formula & symmetry & case & theory & remark & result \\
\hline
tetragonal Al4Cr3 (100) surface & I4/mmm & 6.0 Å slab & GGA-PBEsol & doubtful: the cells may be in different spin or electronic states, so their differences needn't come from the stated change & density of states N(E) averaged over approximately EF ± 0.2 eV 0.597 states/eV per atom; spin polarization near the Fermi level -1.83 % \\
tetragonal La4ScY4 & I4/mmm & - & PBEsol+SOC & - & density of states N(E) averaged over approximately EF ± 0.2 eV 1.742 states/eV per atom \\